Simulation summary

- AlCu2AuMg4 (C2/m), [100], [010] shear strain component = +2.25%: GGA-PBEsol density of states within about 0.2 eV of the Fermi level 0.285 states/eV per atom, energy relative to the unstrained cell 0.962 meV/atom, shear stress 0.840 GPa
- Pt4CaSrSb4 (P4mm), biaxially strained by +1.5% in the (001) plane: rSCAN (remark: doubtful) density of states within about 0.2 eV of the Fermi level 0.488 states/eV per atom
- Ga2CuTe4 (I-42m), initial structure Fmm2: HSE06 density of states within about 0.2 eV of the Fermi level 0.398 states/eV per atom
- In2Sc6ON (P4/mmm): GGA-PBEsol density of states within about 0.2 eV of the Fermi level 0.546 states/eV per atom, shear modulus (Hill average) 81.32 GPa, Young's modulus (Hill average) 196.1 GPa, elastic constant C11 219.9 GPa, elastic constant C12 57.02 GPa, elastic constant C13 57.27 GPa
- Cr4V3Si (Pmmm): LDA density of states within about 0.2 eV of the Fermi level 1.011 states/eV per atom
- ScSr4Ba (Amm2): HSE06 density of states within about 0.2 eV of the Fermi level 1.385 states/eV per atom
- IrLa2Ba (R-3m), biaxially strained by -1% in the (0001) plane: r2SCAN+SOC density of states within about 0.2 eV of the Fermi level 0.906 states/eV per atom, mean Fermi velocity 2.956 10⁵ m/s, energy relative to the unstrained cell 1.606 meV/atom, mean in-plane stress, positive in tension -0.612 GPa
- Bi2UY (P4/mmm): HSEsol density of states within about 0.2 eV of the Fermi level 0.571 states/eV per atom, spin polarisation near the Fermi level 69.56 %, largest spin moment on one atom 2.467 μB
- Sn2InLa6 (P-62m): r2SCAN+SOC density of states within about 0.2 eV of the Fermi level 1.202 states/eV per atom
- Ag4Al3 (I4mm), -1.2% biaxial strain in the (001) plane: AM05 (remark: doubtful) density of states within about 0.2 eV of the Fermi level 0.378 states/eV per atom
- Al3Pd4Hf (R-3m): LDA density of states within about 0.2 eV of the Fermi level 0.478 states/eV per atom
- PbCd3Te4 (Pm-3m), in the Hg3PbTe4 lattice: optB88-vdW density of states within about 0.2 eV of the Fermi level 0.303 states/eV per atom
- 2H-TaS2 (P63/mmc), +1.2% uniaxial strain along [1-100]: HSE06+D3(BJ) density of states within about 0.2 eV of the Fermi level 0.607 states/eV per atom, energy relative to the unstrained cell 1.706 meV/atom, uniaxial stress, positive in tension 2.474 GPa
- ZnNbI4 (C2/m): vdW-DF-cx density of states within about 0.2 eV of the Fermi level 0.733 states/eV per atom
- VCr2InB4 (Pmmm): r²SCAN density of states within about 0.2 eV of the Fermi level 0.487 states/eV per atom
- AuCoBa2N (P4/mmm), biaxially strained by +1% in the (001) plane: MGGAC density of states within about 0.2 eV of the Fermi level 0.460 states/eV per atom
- Co2TiSi6 (P-3m1), biaxially strained by -3% in the (11-20) plane: BLYP density of states within about 0.2 eV of the Fermi level 0.367 states/eV per atom
- AgCl4 (C2/m): LAK (remark: doubtful) density of states within about 0.2 eV of the Fermi level 0.609 states/eV per atom
- Mn4C2PSe (P-6m2): GGA-PBEsol density of states within about 0.2 eV of the Fermi level 0.599 states/eV per atom, spin polarisation near the Fermi level -26.35 %, shear modulus (Hill average) 53.03 GPa, Young's modulus (Hill average) 146.1 GPa, elastic constant C11 327.9 GPa, elastic constant C12 125.8 GPa
- GaMo2C (P-6m2): LAK (remark: doubtful: the average over energy may be far from the value at the Fermi level itself, and can even change the other way) density of states within about 0.2 eV of the Fermi level 0.550 states/eV per atom
- Ti3Se4Te2 (P-6m2), in the Mo3Se4Te2 lattice: rev-vdW-DF2 density of states within about 0.2 eV of the Fermi level 0.707 states/eV per atom
- ReTa4 (I4/m), at a pressure of 5 GPa: GGA-PBEsol density of states within about 0.2 eV of the Fermi level 0.774 states/eV per atom
- Ga2Co2Se5 (P-3m1), at a pressure of 4.5 GPa: LDA (remark: doubtful) density of states within about 0.2 eV of the Fermi level 0.511 states/eV per atom
- CrNb5 (Cmmm), biaxially strained by +2% in the (001) plane, cell otherwise fixed: r²SCAN density of states within about 0.2 eV of the Fermi level 1.258 states/eV per atom, energy relative to the unstrained cell 15.28 meV/atom, mean in-plane stress, positive in tension 7.397 GPa
- NbTi3C2N2 (R-3m), at a pressure of 12 GPa: r²SCAN density of states within about 0.2 eV of the Fermi level 0.347 states/eV per atom
- Al3PtTa2 (R-3m): LDA density of states within about 0.2 eV of the Fermi level 0.420 states/eV per atom
- ScTiHfN (P-3m1): HSE06 density of states within about 0.2 eV of the Fermi level 0.579 states/eV per atom
- PdV4 (Fmmm), at a pressure of 12 GPa: HSE06 density of states within about 0.2 eV of the Fermi level 0.712 states/eV per atom
- Pb4HgS3Se2 (I4mm): revTPSS density of states within about 0.2 eV of the Fermi level 0.058 states/eV per atom
- Sr2CdPBi (P4/mmm): AM05 density of states within about 0.2 eV of the Fermi level 0.256 states/eV per atom
- 1T''-niobium ditelluride, biaxially strained by -0.5% in the (100) plane: r²SCAN density of states within about 0.2 eV of the Fermi level 0.412 states/eV per atom
- In3Au2Co2Sb3 (P3m1): WC density of states within about 0.2 eV of the Fermi level 0.585 states/eV per atom